Simulation summary

tetragonal LuVNO [P4/mmm, #123], v_Lu[0], 32-atom supercell, referenced to the pure elements / r2SCAN (remark: doubtful: two programs disagree under PBEsol) / defect formation energy: 6.84 eV
Pt5SiBi [P4/mmm], neutral Pt vacancy (11-fold site), 28-atom cell, from the pure elements / HSE06 (remark: doubtful: it includes the strain energy of another functional's geometry) / defect formation energy: 1.18 eV
orthorhombic BiSbSe₃ [Pmn2₁, #31], V_Se[0] (site 3 of 6), 40-atom supercell, referenced to the pure elements / LDA (remark: doubtful: it includes the strain energy of another functional's geometry) / defect formation energy: 1.65 eV
LaTiO3 [P-1], neutral La interstitial, 30-atom cell, from the pure elements / PBEsol / defect formation energy: 0.79 eV
LaYGa2 [P4/mmm], neutral La vacancy, 32-atom cell, from the pure elements / PBEsol / defect formation energy: 2.09 eV
monoclinic YAu₈Al₄ [C2/m, #12], Cᵢ[0], 26-atom supercell, referenced to the pure elements / PBEsol / defect formation energy: 3.08 eV
In7AlP7As [Pm], neutral As-on-P antisite (site 2 of 7), 32-atom cell, from the pure elements / LDA (remark: doubtful: it includes the strain energy of another functional's geometry) / defect formation energy: 0.04 eV
cubic Cs₂LiCoC₆N₆ [Fm3̄m, #225], N_C[0], 32-atom supercell, referenced to the pure elements / PBEsol / defect formation energy: 0.21 eV